tetragonal Ir8Co (space group I4/mmm, #139), (110) face, 11.4 Å film by DFT (r2SCAN) => avg. NN distance r_NN 2.616 Å, z_max − z_min of the slab's atomic positions 9.334 Å, min. internuclear distance 2.586 Å
tetragonal WRh3Al2 (space group P4/mmm, #123), (110) face, 12.1 Å film by hybrid DFT (HSE06) => calculated electronic band gap 0.00 eV
tetragonal CoGa3 (space group P4_2/mnm, #136), (100) face, 9.3 Å film by PET-OMat-S (machine-learned potential) => surface formation energy 1.40 J/m2
rock-salt CaO by HSEsol => calculated largest energy gap near the Fermi level 5.209 eV, calculated energy gap between occupied and unoccupied states 5.209 eV; vs experiment: band gap = 7.0 eV
hexagonal La3CrAl3Ge2 (space group P-62m, #189), (10-10) face, 6.2 Å film by DFT (PBEsol) => work function φ 2.96 eV
MnFeCo2Ni4 (space group P4/mmm), Ag substituting for Co (next to 4 Mn and 8 Ni), 1 in 8 by DFT (r2SCAN) => energy of substitution 0.89 eV
monoclinic MoSn4S10 (space group C2/m, #12), sheet, 2 layers by DFT (r2SCAN) => electronic density of states near the Fermi level (within about 0.2 eV) 0.146 states/eV per atom, spin polarization near the Fermi level 98.28 %, largest local magnetic moment (spin contribution) 1.394 μB
hexagonal Ti4AlN3 (space group P6_3/mmc, #194) by SG4 => calculated energy gap between occupied and unoccupied states 0.000 eV
orthorhombic Ga3N2P (space group Cmc2_1, #36), (010) face, 8.8 Å film by HISS (remark: doubtful: it includes the strain energy of another functional's geometry) => surface formation energy 1.24 J/m2
tetragonal Sc2Mn2CSi2 (space group I4/mmm, #139) by DFT (PBEsol) => electronic density of states near the Fermi level (within about 0.4 eV) 0.798 states/eV per atom, spin polarization near the Fermi level -2.68 %, largest local magnetic moment (spin contribution) 0.499 μB
tetragonal GeSi5N8 (space group I-4, #82), neutral N interstitial, 28-atom cell by HSE06+SOC => calculated largest energy gap near the Fermi level 1.966 eV, calculated energy gap between occupied and unoccupied states 1.966 eV, total spin moment per cell 1 μB, largest local magnetic moment (spin contribution) 0.386 μB, magnitude of the largest atomic orbital magnetic moment 0.000 μB
monoclinic InAl5Sb5As (space group Pm, #6) by TPSS => electron band mass 0.10 m_e
orthorhombic IrCuZn6 (space group Pmm2, #25), Au substitutional on Cu, 1 in 4 by hybrid DFT (HSE06) => electronic density of states near the Fermi level (within about 0.4 eV) 0.238 states/eV per atom
wurtzite MgTe (space group P6_3mc, #186), In substitutional on Mg, 1 in 18 by mBJ => total spin moment per cell 0.998 μB, largest local magnetic moment (spin contribution) 0.274 μB
rhombohedral Ta5Mo2 (space group R-3m, #166), (0001) face, 19.5 Å film by HISS => electronic density of states near the Fermi level (within about 0.2 eV) 0.860 states/eV per atom
Ti4C2SbP (space group P-6m2) by r2SCAN+SOC => electronic density of states near the Fermi level (within about 0.2 eV) 0.481 states/eV per atom